Simulation summary

tetragonal hafnium oxide(100) surface (9.0 Å slab) was studied in DFT-r2SCAN, where its conduction band minimum below the vacuum level equals 1.69 eV. Experimentally, HfO2 (phase not stated) has an electron affinity of 2.5 eV.

trigonal ordered ZnSe0.5Te0.5(11-20) surface (P3m1) (6.3 Å slab) was studied in DFT (LDA), where its conduction band minimum below the vacuum level equals 3.83 eV.

A thin film exposing the (110) face of InP (indium phosphide) (t ≈ 13 Å, outermost P atoms replaced with As) was studied in HSE06@PBE, where its conduction band minimum below the vacuum level equals 3.87 eV.

The (010) surface of Pb3SSeTe (Imm2) (9.5 Å film) was studied in DFT-PBE, where its conduction band minimum below the vacuum level equals 3.76 eV.